DFT results

* baddeleyite-type hafnium(IV) oxide, Cd_Hf center, charge -1, spin 1/2, about C1 symmetry, nucleus: Hf with 7 O at 2.08 to 2.16 Å, 2.08 Å from the atom with the most spin: hybrid DFT (HSE06) (remark: this charge is never the stable one; the isotropic part lacks core polarization) ¹⁷⁷Hf isotropic hyperfine parameter a_iso -22.0 MHz, dipolar ¹⁷⁷Hf hyperfine coupling constant T (A∥ = a_iso + 2T) 0.57 MHz